Simulation summary

[r²SCAN + Landauer transport] Mn substitutionals on Ti sites at the (131) TB in C54 TiSi2, 2.74 solute atoms per nm², with a the shortest axis and c the longest (remark: this method missed its lab check on pure metals' clean boundaries; the functionals differ widely on the added resistance; what a magnetic solute adds depends strongly on the functional; the functionals differ on the solute's moment; may not be converged): RA_↑ = 4.49 fΩ m², spin-down specific resistance = 3.64 fΩ m²
[PBEsol + Landauer transport] nickel at a Σ3 (112)[1-10] symmetrical tilt grain boundary in face-centered cubic rhodium, substituting for Rh, 1.41 solute atoms per nm² (remark: the same calculation in r2SCAN missed its lab check on pure metals' clean boundaries; what a magnetic solute adds depends strongly on the functional; the functionals differ on the solute's moment; may not be converged; its magnetic state is unsure): RA_↑ = 0.788 fΩ m², spin-down specific resistance = 0.788 fΩ m²